We ran r2SCAN on Eu2(SO4)3 (No. 5) and found that its highest magnetic moment on any atom is 5.97 μ_B, its saturation magnetic polarisation Js is 0.45 T and its ferromagnetic stabilization energy relative to the lowest competing magnetic order is 2 meV per magnetic atom.

When Na2ZnS2 (No. 72) is calculated with HSE06, the computed band-gap energy is 3.63 eV.